Simulation summary

compound; space group; theory; DOS within ~0.4 eV of EF [states/eV per atom]
Nb2MoPt; Immm, orthorhombic; AM05; 1.073